DFT results

* CoTeO [P4/nmm]: HSE06 electronic density of states near the Fermi level (within about 0.4 eV) 0.185 states/eV per atom, electron spin polarization in an energy window around E_F 25.03 %, maximum site-projected spin moment 2.632 μ_B
* SnNbHf [I4/mmm]: r²SCAN minimum optical phonon frequency ω_min at the Γ point (imaginary modes negative) 68.13 cm-1
* Cd2Ca2AsS2Cl [Imm2], at the lattice parameters of Ca2Mg2AsS2Cl: r2SCANh calculated lowest direct bandgap 1.772 eV
* A15 V3Ge, [110] axis strained by +2.4%, remaining dimensions unchanged: GGA-PBEsol electronic density of states near the Fermi level (within about 0.2 eV) 1.504 states/eV per atom, strain energy per atom 5.221 meV/atom, σ_uniaxial (tensile > 0) 6.136 GPa